Simulation summary

Task: estimate the r²SCAN result for the (001) surface of GaCrSe3 [Pnma].
Answer: ionization potential 5.66 eV

Q: What does r²SCAN give for layered perovskite distrontium titanate(001) surface?
A: The adsorption energy of CO on a metal or metalloid ion is -0.29 eV.

Q: What does r²SCAN give for an O interstitial in ScHf3N4 [Pm-3m]?
A: The volume that one added O atom takes up is 12.0 Å³ and the change of the cell's net moment with one O atom added is 0.00 μB.

Task: estimate the r2SCAN+rVV10 result for zirconium tin carbide MAX phase [P6_3/mmc].
Answer: bulk modulus 141 GPa

Q: What does r2SCAN+rVV10 give for Zn2SiSe4 [I-4]?
A: The volume is 22.9 Å³ per atom.

Task: estimate the r²SCAN result for NbSbO5 [C2/c].
Answer: density 5.72 g/cm³, energy above competing phases 23 meV/atom and cohesive energy 5.47 eV/atom

Task: estimate the r2SCAN+rVV10 result for Y3GeN2 [P63/mmc] (no spin).
Answer: density 5.81 g/cm³, cohesive energy 6.03 eV/atom and states at Fermi level 0.167 per eV per atom

Task: estimate the r²SCAN result for IrZnIn [Pnma].
Answer: formation energy -0.22 eV per atom

Task: estimate the r2SCAN+U result for Sc2GaVO6 [Ibca].
Answer: net magnetic moment 0.00 μB per atom

Task: estimate the r²SCAN result for Ag2ZnSiSe3S(010) surface [Cm] (remark: on (010), C next to Ag and Zn, H to Se).
Answer: energy of CH4's fragments side by side in r2SCAN 1.00 eV

Q: What does r²SCAN give for LaMn2Ge2 [I4/mmm]?
A: The mean energy of a set of vacancies is 1.61 eV.

Task: estimate the HSE06 result for YTiNbO6 [P21/c].
Answer: theoretical band gap 4.95 eV

Q: What does r²SCAN give for Mg5Al2 [Ibam]?
A: The formation energy is 0.02 eV per atom.

Task: estimate the r²SCAN result for LiCN5H2 [P2_1/c].
Answer: electronic permittivity by r2SCAN 2.70

Q: What does r2SCAN, over all directions give for HgGa2Te2 [R-3m]?
A: The mean electron effective mass is 0.25 electron masses.

Q: What does r2SCAN+rVV10 give for SnSbTe3 [P2_1/m]?
A: The volume is 32.4 Å³ per atom.

Task: estimate the r²SCAN result for the (410) surface of BaCd(SeO3)2 [Pnma] (remark: about 0.6 eV less on a face of like energy).
Answer: semilocal electron affinity 2.95 eV and semilocal ionisation energy 6.66 eV

Task: estimate the the study of a defect in HSE06 (with r2SCAN's lattice and size correction) result for V on Zr's site in ZrO2 [Pca21].
Answer: defect's donor level by HSE06, below the conduction-band bottom 3.74 eV, defect's acceptor level by HSE06, above the valence-band top 2.46 eV and defect's deepest level by HSE06, from the nearer band edge 2.46 eV

Q: What does evGW0 give for MgIn2GeN4 [I-42m]?
A: The theoretical band gap is 2.19 eV.

Q: What does r²SCAN give for CaAcIn [P6_3/mmc]?
A: The volume is 35.0 Å³ per atom.

Q: What does r²SCAN give for Li3LaP2 [P-3m1] (remark: no self-trapped carrier was found)?
A: The hole self-trapping energy is 0.00 eV.

Q: What does r²SCAN give for YNiAg [Cmcm]?
A: The net magnetic moment is 0.00 μB per atom.

Q: What does RPBE give for ThAsS(001) surface [P4/nmm]?
A: The adsorption energy of N by RPBE is 1.06 eV.

Experiment gives In2Se (phase not stated) a density of 6.17 g/cm³.
Task: estimate the r2SCAN+rVV10 result for diindium selenide [P-3m1].
Answer: density 6.41 g/cm³, energy above competing phases 49 meV/atom, cohesive energy 3.05 eV/atom and states at Fermi level 0.29 per eV per atom

Q: What does r²SCAN give for Ag4In [Pnma]?
A: The shear modulus is 23 GPa and the Young's modulus is 63 GPa.

Task: estimate the r²SCAN result for MgNi2P [Pnma] (face: (1 0 1), rich: P).
Answer: surface energy of the lowest termination of (101) at the P-rich limit 1.18 J/m²

Task: estimate the r²SCAN result for NiTi4S8 [C2/m].
Answer: volume 17.6 Å³ per atom

Q: What does the study of adsorption in HSE06 (starting from r2SCAN's structures) give for the (001) surface of Ba2Zn3Ge5 [P-4m2]?
A: The adsorption energy of N by HSE06 is 0.14 eV.

Q: What does the study of doping limits (r2SCAN+rVV10, against HSE06's band edges) give for Bi4Te5S [R-3m]?
A: The p-type doping limit above the valence-band top is -0.07 eV and the n-type doping limit below the conduction-band bottom is -0.27 eV.

Task: estimate the r²SCAN result for mercury gallium telluride [I-42m].
Answer: electronic permittivity by r2SCAN 10.40

Task: estimate the HSE06 result for AgPS3 [C2/m].
Answer: theoretical least direct gap 2.63 eV

Q: What does r²SCAN give for the (010) surface of La2Zn2O5 [C2/c]?
A: The surface energy is 0.97 J/m².